First-principles data

Calculations on an isolated Ir adatom on Cl-terminated Si(100)-(2×1) (one Cl per dimer atom) with rev-vdW-DF2 (remark: the same calculation in r2SCAN+rVV10 missed its lab check on barriers; the adatom is metastable, as it's lower once it enters or rearranges the surface; it may sink or react before it hops; it lies within the top layers, so is no ordinary adatom) yield an activation energy for surface diffusion by hopping, second-lowest-barrier direction of 1.620 eV.